First-principles data

| Formula | Case | Functional | Remark | Principal value of A(⁶⁹Ga) closest to zero [MHz] | Intermediate-magnitude principal value of the ⁶⁹Ga hyperfine tensor [MHz] | ⁶⁹Ga principal hyperfine coupling constant (largest in magnitude) [MHz] |
|---|---|---|---|---|---|---|
| Ga1 N1 | Mg–Mn defect pair (Mg_Ga–Mn_Ga), charge -1, spin 2, about Cs symmetry, nucleus: Ga with 4 N at 1.95 to 1.96 Å, 3.17 Å from the atom with the most spin, mean of 2 alike | DFT-HSE06 | the isotropic part lacks core polarization | 7.99 | 8.20 | 10.1 |